{"formula": "thermally driven ALD of Rh on Rh(111) with rhodium 2,4-pentanedionate, Rh(C5H7O2)3, followed by NH3", "case": "doses: 10 Pa for 2 s then 100 Pa for 10 s, with 5 s purges, acac: acetylacetonate", "xc": "a mean-field microkinetic model on rev-vdW-DF2 (worse than guessing on published processes)", "remark": "this model missed its lab check; the model has no sink for the precursor's carbon, so any that stays limits growth; no growth of Rh, with solid C favoured; that may be false, as this functional puts deposition too far uphill", "net Rh growth per cycle at 100 °C [atoms/nm²]": 0.00, "net Rh growth per cycle at 200 °C [atoms/nm²]": 0.00}